Simulation summary

Q: What does ωB97M-V//ωB97X-D3(BJ) give for a gas-phase ligand-exchange intermediate (reactants WF6 + BH3, products WHF5 + BH2F) (in the singlet state, with the new bonds and those yet to be cleaved) (remark: not checked against measurements)?
A: The enthalpy at 298 K relative to the separated reactants is -12.1 kJ/mol.

Task: estimate the ωB97M-V//ωB97X-D3(BJ) result for the reactant adduct of the vapor-phase abstraction step IrCl(CO)3 + H → Ir(CO)3 + HCl (2S+1 = 2) (remark: not checked against measurements; strong spin-orbit coupling is left out).
Answer: enthalpy at 298 K relative to the separated reactants -151.2 kJ/mol

Task: estimate the r2SCAN-D4//ωB97X-D3(BJ) result for the gas-phase IrF6···Al(CH3)2Cl adduct formed prior to ligand exchange to IrClF5 and Al(CH3)2F (multiplicity = 4) (remark: not checked against measurements; strong spin-orbit coupling is left out).
Answer: enthalpy at 298 K relative to the separated reactants -137.4 kJ/mol

Q: What does r2SCAN-D4//ωB97X-D3(BJ) give for the reactant complex of the gas-phase reaction NH3 + Si(OH)3(Si(OH)3) → SiH(OH)3 + Si(OH)3(NH2) (singlet; second reactant: a molecular model of an oxygen vacancy, which is an Si-Si bond; surface modeled: silica) (remark: not checked against measurements)?
A: The enthalpy at 298 K relative to the separated reactants is -43.7 kJ/mol.

Task: estimate the r2SCAN-D4//ωB97X-D3(BJ) result for the gas-phase RuCl2(CO)3···BH3 adduct formed prior to ligand exchange to RuHCl(CO)3 and BH2Cl (singlet spin state) (remark: not checked against measurements).
Answer: enthalpy at 298 K relative to the separated reactants -50.2 kJ/mol

Q: What does PW6B95-D3(BJ)//ωB97X-D3(BJ) give for an intermediate of the gas-phase ligand exchange Sc(N(CH3)2)3 + AlH3 → ScH(N(CH3)2)2 + AlH2(N(CH3)2) (in the singlet state, with the new bonds and those yet to be cleaved) (remark: not checked against measurements)?
A: The enthalpy at 298 K relative to the separated reactants is -218.2 kJ/mol.

Task: estimate the PW6B95-D3(BJ)//ωB97X-D3(BJ) result for the initial complex formed by GaF3 and SiH2Cl2 en route to Ga(SiHCl2)F2 and HF via gas-phase silylation (singlet spin state) (remark: not checked against measurements).
Answer: enthalpy at 298 K relative to the separated reactants -54.5 kJ/mol

Q: What does ωB97M-V//ωB97X-D3(BJ) give for the product complex of the gas-phase reaction Ru(cyclo[CHCHCHCHN])(EtCp) + SiH(NH2)3 → RuH(EtCp) + Si(NH2)3(cyclo[NCHCHCHCH]) (singlet; second reactant: a molecular model of a hydride on nitride; surface modeled: silicon nitride) (remark: not checked against measurements)?
A: The enthalpy at 298 K relative to the separated reactants is 22.4 kJ/mol.

Task: estimate the ωB97M-V//ωB97X-D3(BJ) result for an intermediate of the gas-phase ligand exchange Ni(tmeda)Cl2 + AlH(CH3)2 → NiH(tmeda)Cl + Al(CH3)2Cl (triplet, with both the old and the new bonds; tmeda: tetramethylethylenediamine) (remark: not checked against measurements).
Answer: enthalpy at 298 K relative to the separated reactants -133.2 kJ/mol

Task: estimate the ωB97M-V//ωB97X-D3(BJ) result for the product adduct of the vapor-phase abstraction step InF3 + SiCl3 → InF2 + SiCl3F (2S+1 = 2) (remark: not checked against measurements).
Answer: enthalpy at 298 K relative to the separated reactants -248.0 kJ/mol

Task: estimate the r2SCAN-D4//ωB97X-D3(BJ) result for an intermediate of the gas-phase ligand exchange Cu(iPr-amd) + BH3 → CuH + BH2N(C(CH3)(NCH(CH3)2))(CH(CH3)2) (singlet, with both the old and the new bonds; iPr-amd: N,N'-diisopropylacetamidinate) (remark: not checked against measurements).
Answer: enthalpy at 298 K relative to the separated reactants -272.7 kJ/mol

Task: estimate the ωB97M-V//ωB97X-D3(BJ) result for the reactant complex of the gas-phase reaction MoO2Br2 + HOSiH2OSiH2OH → MoO(OSiH2OSiH2OH)(OH)Br2 (singlet; path: proton relay through the neighboring OH; second reactant: a molecular model of a pair of neighbouring silanols; surface modeled: silica) (remark: not checked against measurements).
Answer: enthalpy at 298 K relative to the separated reactants -53.1 kJ/mol

Q: What does PBE0-D3(BJ)//ωB97X-D3(BJ) give for the pre-reaction complex of the gas-phase insertion WBr5 + SiH2 → W(SiH2Br)Br4 (2S+1 = 2) (remark: not checked against measurements; strong spin-orbit coupling is left out)?
A: The enthalpy at 298 K relative to the separated reactants is -143.8 kJ/mol.

Task: estimate the r2SCAN-D4//ωB97X-D3(BJ) result for the reactant complex of the gas-phase reaction Si(OCH3)3(CH2CH2CH3) + C6H5OH → Si(OCH3)2(OC6H5)(CH2CH2CH3) + CH3OH (singlet; second reactant: a molecular model of a phenolic hydroxyl; surface modeled: an oxidised carbon mask, or a resist) (remark: not checked against measurements).
Answer: enthalpy at 298 K relative to the separated reactants -40.0 kJ/mol

Task: estimate the ωB97M-V//ωB97X-D3(BJ) result for the encounter complex of TiBr4 and (CH3)2NNH2 in the gas-phase protolysis yielding Ti(CH3N(CH3)NH)Br3 and HBr (singlet spin state) (remark: not checked against measurements).
Answer: enthalpy at 298 K relative to the separated reactants -64.4 kJ/mol

Task: estimate the ωB97M-V//ωB97X-D3(BJ) result for an intermediate of the gas-phase ligand exchange Ni(CH2CHCH2)Cp + AlCl3 → NiCpCl + Al(CH2CHCH2)Cl2 (in the singlet state, with the new bonds and those yet to be cleaved) (remark: not checked against measurements; spin-contaminated).
Answer: enthalpy at 298 K relative to the separated reactants -88.6 kJ/mol

Task: estimate the PW6B95-D3(BJ)//ωB97X-D3(BJ) result for the reactant complex of the gas-phase oxygen transfer Ru(chd)(CO)2 + N2O → RuO(chd)(CO)2 + N2 (singlet; chd: 1,3-cyclohexadiene) (remark: not checked against measurements).
Answer: enthalpy at 298 K relative to the separated reactants -50.2 kJ/mol

Q: What does ωB97M-V//ωB97X-D3(BJ) give for the product complex of the gas-phase ligand exchange NbCl5 + AlH(CH3)2 → NbHCl4 + Al(CH3)2Cl (singlet) (remark: not checked against measurements)?
A: The enthalpy at 298 K relative to the separated reactants is -151.8 kJ/mol.

Q: What does PW6B95-D3(BJ)//ωB97X-D3(BJ) give for the pre-reactive complex of the abstraction GaF3 + CH3 → GaF2 + CH3F in the gas phase (2S+1 = 2) (remark: not checked against measurements)?
A: The enthalpy at 298 K relative to the separated reactants is -50.8 kJ/mol.

Q: What does ωB97M-V//ωB97X-D3(BJ) give for a gas-phase ligand-exchange intermediate (reactants RhCl(PF3)2 + BH3, products RhH(PF3)2 + BH2Cl) (in the singlet state, with the new bonds and those yet to be cleaved) (remark: not checked against measurements)?
A: The enthalpy at 298 K relative to the separated reactants is -171.1 kJ/mol.

Task: estimate the PBE0-D3(BJ)//ωB97X-D3(BJ) result for the encounter complex in the gas-phase formation of MoH(OC6H5)(CO)5 from Mo(CO)5 and C6H5OH (singlet; second reactant: a molecular model of a phenolic hydroxyl; surface modeled: an oxidised carbon mask, or a resist) (remark: not checked against measurements).
Answer: enthalpy at 298 K relative to the separated reactants -85.3 kJ/mol

Q: What does r2SCAN-D4//ωB97X-D3(BJ) give for the reactant complex of the gas-phase oxidative addition Ir(MeCp) + HCl → IrH(MeCp)Cl (spin triplet) (remark: not checked against measurements; strong spin-orbit coupling is left out)?
A: The enthalpy at 298 K relative to the separated reactants is -87.5 kJ/mol.

Task: estimate the PW6B95-D3(BJ)//ωB97X-D3(BJ) result for the reactant complex of the gas-phase ligand exchange MoH2Cp2 + AlH3 → MoH3Cp + AlH2Cp (singlet spin state) (remark: not checked against measurements).
Answer: enthalpy at 298 K relative to the separated reactants -101.1 kJ/mol

Task: estimate the r2SCAN-D4//ωB97X-D3(BJ) result for a gas-phase ligand-exchange intermediate (reactants NiCl2 + BH3, products NiHCl + BH2Cl) (triplet state, old and new bonds both present) (remark: not checked against measurements).
Answer: enthalpy at 298 K relative to the separated reactants -139.6 kJ/mol

Task: estimate the PBE0-D3(BJ)//ωB97X-D3(BJ) result for a gas-phase ligand-exchange intermediate (reactants MoO2Cl2 + BH3, products MoH(O)2Cl + BH2Cl) (in the singlet state, with the new bonds and those yet to be cleaved) (remark: not checked against measurements).
Answer: enthalpy at 298 K relative to the separated reactants -57.4 kJ/mol

Q: What does PBE0-D3(BJ)//ωB97X-D3(BJ) give for the reactant complex of the gas-phase reaction Hf(MeCp)2(CH3)2 + Si(O)(OSiH3)2 → Hf(OSi(CH3)(OSiH3)2)(MeCp)2(CH3) (singlet; second reactant: a molecular model of a silanone, which is an Si=O; surface modeled: silica) (remark: not checked against measurements)?
A: The enthalpy at 298 K relative to the separated reactants is -116.4 kJ/mol.

Q: What does r2SCAN-D4//ωB97X-D3(BJ) give for the product adduct of the vapor-phase abstraction step TaCl5 + SiH3 → TaCl4 + SiH3Cl (2S+1 = 2) (remark: not checked against measurements; strong spin-orbit coupling is left out)?
A: The enthalpy at 298 K relative to the separated reactants is -90.7 kJ/mol.

Q: What does r2SCAN-D4//ωB97X-D3(BJ) give for the post-reaction complex for the gas-phase silyl transfer InF3 + SiH4 → In(SiH3)F2 + HF (singlet spin state) (remark: not checked against measurements)?
A: The enthalpy at 298 K relative to the separated reactants is -87.3 kJ/mol.

Task: estimate the r2SCAN-D4//ωB97X-D3(BJ) result for the pre-reactive complex for gas-phase ligand exchange between ZrF4 and SiH3N(CH3)2 to give Zr(N(CH3)2)F3 and SiH3F (singlet spin state) (remark: not checked against measurements).
Answer: enthalpy at 298 K relative to the separated reactants -82.3 kJ/mol

Task: estimate the PBE0-D3(BJ)//ωB97X-D3(BJ) result for the reactant complex of the gas-phase reaction Si(CH3)3(NHSi(CH3)3) + Si(OH)2(OSiH3)2 → Si(CH3)3(OSi(OH)(OSiH3)2) + Si(CH3)3(NH2) (singlet; second reactant: a molecular model of a geminal silanol; surface modeled: silica) (remark: not checked against measurements).
Answer: enthalpy at 298 K relative to the separated reactants -46.5 kJ/mol

Q: What does ωB97M-V//ωB97X-D3(BJ) give for the product complex (PC) for the ligand exchange MoF6(g) + Al(CH3)2Cl(g) → MoClF5(g) + Al(CH3)2F(g) (singlet spin state) (remark: not checked against measurements)?
A: The enthalpy at 298 K relative to the separated reactants is -52.9 kJ/mol.

Task: estimate the PW6B95-D3(BJ)//ωB97X-D3(BJ) result for the product complex of the gas-phase ligand exchange Pt(MeCp)(CH3)3 + AlH3 → PtH(CH3)3 + AlH2(MeCp) (singlet spin state) (remark: not checked against measurements).
Answer: enthalpy at 298 K relative to the separated reactants -133.7 kJ/mol